At the r²SCAN+rVV10 with dielectric-dependent hybrid r²SCAN band edges level, Ge(110) [Fd-3m] deposited on ZnSnAs2(110) [I-42d] (remark: not checked against measurements) shows a VBO (Ge relative to ZnSnAs2) of 0.38 eV and a CBO (Ge relative to ZnSnAs2) of 0.36 eV.